formula & symmetry & case & method & N(E) within ~0.4 eV of E$_F$ [states/eV per atom] \\
\hline
orthorhombic Ti$_3$NbC$_4$ & Pmmm & boron incorporated on the carbon sublattice ($\mathrm{B_{C}}$) (site 2 of 3), B doping level: 25% & r²SCAN & 0.163 \\